crystal, space group, functional, remark, "energy of mixing ΔE_mix (reference states: K2PbS2O8 and K2PbSe2O8, both in space group R-3m) [meV atom⁻¹]"
PbK2SeSO8, R3m, WC, doubtful: it includes the strain energy of another functional's geometry, 3.773